* La4Os12Ir3As49 (space group R3): r2SCAN meta-GGA crystallographic density Dx 9.23 g cm⁻³, energy relative to competing phases 29 meV atom⁻¹, E_coh 4.51 eV/atom